With r2SCAN+rVV10 fit to orders, Monte Carlo, we obtain for orthorhombic V₂MgTe₂Se [Ama2, #40] (transition: Néel) a Néel temperature from energy mapping of 330 K. Calculations on Mg2MnAs2 [Ibam] (transition: Néel) with r2SCAN fit to orders, Monte Carlo yield a Néel temperature from energy mapping of 514 K.